## PtZr2S3Se3 in #146
DFT-LDA results
E_onset (α = 10 μm⁻¹): 1.075 eV
R(589 nm): 41.90 %
index of refraction n for 589 nm light: 3.427
589 nm extinction coefficient: 1.999
index of refraction n for 193 nm light: 1.833
193 nm extinction coefficient: 1.735

## LuScC3N6 in R3
r2SCAN meta-GGA results
E_onset (α = 10 μm⁻¹): 3.682 eV
R(589 nm): 13.89 %
index of refraction n for 589 nm light: 2.188
589 nm extinction coefficient: 0.000
index of refraction n for 193 nm light: 1.909
193 nm extinction coefficient: 1.103

## gahnite (zinc aluminate)
r2SCAN meta-GGA results
E_onset (α = 10 μm⁻¹): 5.826 eV
R(589 nm): 7.827 %
index of refraction n for 589 nm light: 1.777
589 nm extinction coefficient: 0.000
index of refraction n for 193 nm light: 1.962
193 nm extinction coefficient: 0.197
experimental value: refractive index = 1.8 (gahnite, at 589 nm)

## tetragonal indium(II) telluride
HISS results
E_onset (α = 10 μm⁻¹): 2.013 eV
R(589 nm): 39.31 %
index of refraction n for 589 nm light: 4.296
589 nm extinction coefficient: 0.518
index of refraction n for 193 nm light: 1.168
193 nm extinction coefficient: 2.234